First-principles data

compound & symmetry & system & functional & remark & γ_surf [J m-2] \\
\hline
Al₄TaTi & Amm2 & (0 1 0) face, 7.9 Å film & r2SCAN+SOC & doubtful: it includes the strain energy of another functional's geometry & 1.9 \\
C54 TiSi2 & Fddd & (001) surface, 10.6 Å film & PBE & doubtful: it includes the strain energy of another functional's geometry & 1.9 \\
BiPd & P6₃/mmc & (101̄0) face, 11.1 Å film & PET-MAD-S 1.6 (machine-learned potential) & - & 0.7 \\
ordered ZnS₀.₅Se₀.₅ & R3m & (112̄0) face, 7.9 Å film & PET-OMat-S+D3(BJ) (machine-learned potential) & - & 0.6 \\
Al₃Ru₂ & I4/mmm & (0 0 1) face, 7.2 Å film & PBE & - & 1.3 \\
B2 AlNi & - & (1 1 0) face, 8.2 Å film & PET-OMat-S (machine-learned potential) & - & 1.6 \\
hexagonal close-packed Li & - & (0001) face, 12.7 Å film & PET-MAD-S 1.6 (machine-learned potential) & - & 0.5 \\
PdNiSi & Amm2 & (010) surface, 11.2 Å film & PBEsol & - & 1.8 \\
cuprostibite (Cu₂Sb) & - & (1 0 0) face, 6.1 Å film & PBEsol & doubtful: it includes the strain energy of another functional's geometry & 1.1 \\
wurtzite CdTe & P63mc & (10-10) surface, 4.0 Å film & RPBE+D3 & doubtful: it includes the strain energy of another functional's geometry & 0.3 \\
zincite (OZn) & - & (101̄0) face, 5.7 Å film & PBE & - & 0.8 \\
CHf₂N₂Ti & P3̄m1 & (101̄0) face, 11.0 Å film & PBE & - & 2.7 \\
Ga3P2Sb & P3m1 & (11-20) surface, 6.0 Å film & PET-MAD-S 1.6 (machine-learned potential) & - & 0.7 \\
CuO & P42/mmc & (101) surface, 7.6 Å film & PBEsol & - & 0.8 \\
wurtzite CdS & P63mc & (10-10) surface, 14.3 Å film & MACE-MPA-0 (machine-learned potential) & - & 0.3 \\
Cd₂S₂SeZn & I4̄m2 & (1 0 0) face, 6.1 Å film & PBEsol & - & 0.4 \\